Simulation summary

- tetragonal SrLaBiTe (space group P4/mmm), start: HSE06: G0W0 from HSE06 with spin-orbit coupling classification margin from one-shot GW 0.08 eV, E_inv (G0W0, negative for inverted bands) -0.50 eV